Computed values

1. PbSnS2 [Pmc21]: optB86b-vdW cell volume per atom 25 A^3/atom
2. Y₂GaSe [Cmcm]: DFT-r2SCAN cell volume per atom 24 A^3/atom
3. Cu₂GaSe₂S [Cc]: DFT-r2SCAN cell volume per atom 20 A^3/atom
4. Ti3Co4Cu [R-3m]: DFT-r2SCAN cell volume per atom 12 A^3/atom